Simulation summary

carbon dangling bond with three silicon back bonds near the interface between SiO2 and the polar surfaces of 4H-SiC, 0.8 Å into the 4H-SiC from interface 2, the C face, (000-1), of 4H-SiC against SiO2, total charge +1, reaction: among the atoms of C-H + H on an anion, a step that breaks C-H and C-H and forms H-H / HISS (remark: one path at one site in one model; a more direct path may be much lower; a higher saddle may be missing; the same calculation in HSE06 missed its lab check) / energy of the transition state relative to the neutral dangling bond alone, H2 in the gas and a hole at the valence edge of 4H-SiC 1.02 eV